Simulation summary

## BaMgNiF6 [#163], (10-12) slab, terminated by 4 F over MgNi
r²SCAN+U results
surface energy: 0.5 J/m²

## InAlP2 [#115], vacancy on the Al sublattice (VAl)
r²SCAN with HSE06 band edges results
transition level above valence band (+3/+1): 0.26 eV
transition level below conduction band (+3/+1): 2.01 eV
transition level above valence band (+1/-2): 1.24 eV
transition level below conduction band (+1/-2): 1.03 eV
transition level above valence band (-2/-3): 1.32 eV
transition level below conduction band (-2/-3): 0.95 eV

## NaErS2 [#166], native S interstitial (S(i))
DFT-HSE06 results
remark: 4f levels left out
transition level above valence band (+2/+1): 0.39 eV
transition level below conduction band (+2/+1): 2.86 eV
transition level above valence band (+1/0): 0.45 eV
transition level below conduction band (+1/0): 2.80 eV
transition level above valence band (0/-2): 3.10 eV
transition level below conduction band (0/-2): 0.16 eV

## Hf3Ni4Sb4 [#121], (001) slab, terminated by half a layer of Ni over HfSb2, from the bulk band edges
DFT-HSE06 results
ionization potential: 4.9 eV